Simulation summary

Formula; Case; Functional; Remark; Result
Ca and Ta co-doped wurtzite AlN (4.17% and 2.08% of cation sites, respectively); fully relaxed, single Al45Ca2TaN48 SQS, single domain; r²SCAN; not checked against measurements; "stiffness coefficient C11 372 GPa; stiffness coefficient C12 135 GPa; stiffness coefficient C13 111 GPa; stiffness coefficient C33 339 GPa; stiffness coefficient C44 112 GPa"
Si-doped polar orthorhombic HfO2 (Pca2₁) with Si on 6.25% of cation sites; zero external stress, one Hf30Si2O64 SQS supercell, one domain, index 1 for the long axis and 3 for the polar axis, pointing along P relative to fluorite; GGA-PBEsol; not checked against measurements; "stiffness coefficient C11 297 GPa; stiffness coefficient C22 374 GPa; stiffness coefficient C33 372 GPa; stiffness coefficient C23 133 GPa; stiffness coefficient C13 87 GPa; stiffness coefficient C12 122 GPa"
polar orthorhombic ZrO2 (space group 29) with cation-site Er at 6.25% and compensating O vacancies on 1.56% of the O sublattice; (111) film with εxx = εyy = -2% in the film plane, one quasirandom Zr30Er2O63 supercell, monodomain, index 1 for the long axis, index 3 for the polarization direction relative to fluorite; DFT-LDA; not checked against measurements; "stiffness coefficient C11 413 GPa; stiffness coefficient C22 393 GPa; stiffness coefficient C33 373 GPa; stiffness coefficient C23 140 GPa; stiffness coefficient C13 156 GPa; stiffness coefficient C12 193 GPa"
wurtzite-type AlN with yttrium substituted on 33.3% of the cation sites; single-domain (0001) epitaxial film, +3% biaxial strain, alloy modeled by one Al32Y16N48 SQS; GGA-PBEsol; not checked against measurements; "stiffness coefficient C11 223 GPa; stiffness coefficient C12 111 GPa; stiffness coefficient C13 111 GPa; stiffness coefficient C33 179 GPa; stiffness coefficient C44 90 GPa"
Zn and Ti co-doped wurtzite AlN (8.33% and 8.33% of cation sites, respectively); single-domain (0001) epitaxial film, +3% biaxial strain, alloy modeled by one Al40Zn4Ti4N48 SQS; GGA-PBEsol; not checked against measurements; "stiffness coefficient C11 306 GPa; stiffness coefficient C12 106 GPa; stiffness coefficient C13 112 GPa; stiffness coefficient C33 215 GPa; stiffness coefficient C44 111 GPa"
Si-doped polar orthorhombic HfO2 (Pca2₁) with Si on 6.25% of cation sites; (111) film with εxx = εyy = +1% in the film plane, one quasirandom Hf30Si2O64 supercell, monodomain, index 1 for the long axis, index 3 for the polarization direction relative to fluorite; r²SCAN; not checked against measurements; "stiffness coefficient C11 181 GPa; stiffness coefficient C22 359 GPa; stiffness coefficient C33 345 GPa; stiffness coefficient C23 113 GPa; stiffness coefficient C13 18 GPa; stiffness coefficient C12 73 GPa"
polar orthorhombic Hf0.5Zr0.5O2 (space group 29) with cation-site Cr at 6.25% and compensating O vacancies on 1.56% of the O sublattice; zero external stress, one Hf15Zr15Cr2O63 SQS supercell, one domain, index 1 for the long axis and 3 for the polar axis, pointing along P relative to fluorite; r²SCAN; not checked against measurements; "stiffness coefficient C11 333 GPa; stiffness coefficient C22 386 GPa; stiffness coefficient C33 370 GPa; stiffness coefficient C23 126 GPa; stiffness coefficient C13 97 GPa; stiffness coefficient C12 133 GPa"
wurtzite Al0.67Sc0.33N in which Ca replaces 2.08% of the cations and O replaces 2.08% of the anions; fully relaxed, single Al31Sc16CaN47O SQS, single domain; DFT-LDA; not checked against measurements; "stiffness coefficient C11 302 GPa; stiffness coefficient C12 159 GPa; stiffness coefficient C13 141 GPa; stiffness coefficient C33 174 GPa; stiffness coefficient C44 101 GPa"
wurtzite-type GaN with indium substituted on 41.7% of the cation sites; fully relaxed, single Ga28In20N48 SQS, single domain; DFT-LDA; not checked against measurements; "stiffness coefficient C11 293 GPa; stiffness coefficient C12 127 GPa; stiffness coefficient C13 101 GPa; stiffness coefficient C33 321 GPa; stiffness coefficient C44 72 GPa"
polar orthorhombic HfO2 (space group 29) with cation-site Ba at 6.25% and compensating O vacancies on 3.12% of the O sublattice; zero external stress, one Hf30Ba2O62 SQS supercell, one domain, index 1 for the long axis and 3 for the polar axis, pointing along P relative to fluorite; r²SCAN+rVV10; not checked against measurements; "stiffness coefficient C11 362 GPa; stiffness coefficient C22 339 GPa; stiffness coefficient C33 351 GPa; stiffness coefficient C23 111 GPa; stiffness coefficient C13 105 GPa; stiffness coefficient C12 130 GPa"
wurtzite-type GaN with scandium substituted on 37.5% of the cation sites; fully relaxed, single Ga30Sc18N48 SQS, single domain; DFT-LDA; not checked against measurements; "stiffness coefficient C11 283 GPa; stiffness coefficient C12 147 GPa; stiffness coefficient C13 133 GPa; stiffness coefficient C33 213 GPa; stiffness coefficient C44 74 GPa"
wurtzite Al0.75Sc0.25N in which Be replaces 2.08% of the cations and O replaces 2.08% of the anions; fully relaxed, single Al35Sc12BeN47O SQS, single domain; DFT-LDA; not checked against measurements; "stiffness coefficient C11 320 GPa; stiffness coefficient C12 152 GPa; stiffness coefficient C13 134 GPa; stiffness coefficient C33 224 GPa; stiffness coefficient C44 102 GPa"
wurtzite-type AlN substituted with zinc on 18.8% of the cation sites and compensating nitrogen vacancies on 6.25% of the nitrogen sites; fully relaxed, single Al39Zn9N45 SQS, single domain; GGA-PBEsol; not checked against measurements; "stiffness coefficient C11 298 GPa; stiffness coefficient C12 117 GPa; stiffness coefficient C13 97 GPa; stiffness coefficient C33 283 GPa; stiffness coefficient C44 85 GPa"
wurtzite-type GaN with scandium substituted on 41.7% of the cation sites; single-domain (0001) epitaxial film, +1% biaxial strain, alloy modeled by one Ga28Sc20N48 SQS; r²SCAN+rVV10; not checked against measurements; "stiffness coefficient C11 268 GPa; stiffness coefficient C12 139 GPa; stiffness coefficient C13 126 GPa; stiffness coefficient C33 175 GPa; stiffness coefficient C44 83 GPa"
wurtzite-type AlN with lutetium substituted on 41.7% of the cation sites; fully relaxed, single Al28Lu20N48 SQS, single domain; HSE; not checked against measurements; "stiffness coefficient C11 259 GPa; stiffness coefficient C12 131 GPa; stiffness coefficient C13 127 GPa; stiffness coefficient C33 194 GPa; stiffness coefficient C44 85 GPa"
wurtzite-type GaN with neodymium substituted on 4.17% of the cation sites; fully relaxed, single Ga46Nd2N48 SQS, single domain; GGA-PBEsol; not checked against measurements; "stiffness coefficient C11 318 GPa; stiffness coefficient C12 126 GPa; stiffness coefficient C13 98 GPa; stiffness coefficient C33 347 GPa; stiffness coefficient C44 83 GPa"